Calculated properties

Task: estimate the harmonic transition-state theory on RPBE//rev-vdW-DF2 result for the step NH₃* + I* → NH₂* + HI* on Mo(321) with a preadsorbed I coverage of 6.3 nm⁻² (1.11 nm² cell) (remark: an adsorbed state may be short-lived).
Answer: log10 of the site-normalized backward rate constant in s⁻¹ at unit coverages, 300 °C 8.0

Task: estimate the harmonic transition-state theory on rev-vdW-DF2 result for the reaction SiI2OH* → SiIOH* + I* on Si-terminated hexagonal MoSi2(10-11) (remark: this method missed its lab check on barriers; the surface itself rearranges; the barrier may be too low, as DFT didn't follow the whole path).
Answer: log10 of the site-normalized backward rate constant in s⁻¹ at unit coverages, 300 °C 6.3